r²SCAN run on MgMoRh₂ (P4/mmm) (remark: doubtful) finished: average Fermi velocity = 5.094 10⁵ m/s
DFT-LDA run on CuAl2-type In₂Cu (I4/mcm), +4.5% shear deformation between [001] and [100] finished: wavenumber of the lowest-lying optical phonon at the Brillouin zone centre (negative if imaginary) = 72.76 cm⁻¹
r²SCAN run on YRhC2 (Amm2), -2% uniaxial strain along [010] finished: volume = 13.3 Å³ per atom
r2SCAN+rVV10 run on InBN2 (P-4m2), +1.5% biaxial strain in the (110) plane, other dimensions held finished: calculated energy gap = 0.92 eV
RPA@r2SCAN run on KAsF₆ (R-3) finished: heat of formation = -2.62 eV/atom
PET-MAD-S 1.6 (machine-learned potential) run on YGaAs₂ (P-4m2) finished: heat of formation = -0.69 eV/atom
r²SCAN run on Y2PtAu (P4/mmm) (remark: doubtful) finished: mean density of states in a window of roughly ±0.2 eV centred on EF = 0.657 states/eV per atom, average Fermi velocity = 5.818 10⁵ m/s
PET-MAD-S 1.6 (machine-learned potential) run on Al₂TeSe₄ (I4/m), -1% equibiaxial strain in (001) finished: volume = 26.5 Å³ per atom